Simulation summary

Formula; System; Functional; Remark; log₁₀ of the Arrhenius prefactor for the surface reaction starting from the adsorbed state, in s⁻¹, at 250 °C; log10 of the forward rate constant from the adsorbed state (s⁻¹) at 250 °C
methylated amorphous SiO2 (a model of SiOCH), with 2.8 Si-CH3 and 1.4 OH per nm²; reaction imidazole → N2C3H3* + H* (by N-H scission, opening one of the surface's Si-O bonds), 1.45 nm² cell, gas at 10 Pa; transition-state theory on r2SCAN+rVV10; "this method missed its lab check on sticking probabilities; a lower path may exist; one patch of a glass that a learned potential made; the slab may have a lower form; with estimated vibrations"; 12.9; -11.7